Calculated properties

1. PbSr4O5 (C2/m): GGA-PBEsol atomic volume 17.0 Å3/atom
2. cubic perovskite AlBiO3 (Pm-3m): PET-OMat-S (machine-learned potential) atomic volume 10.9 Å3/atom